Calculated properties

When a S-on-N substitution in Yb2CN2O2 (space group P-3m1) (sublattice concentration 1/8) is calculated with PBEsol, the density of states within about 0.4 eV of the Fermi level is 3.537 states/eV per atom.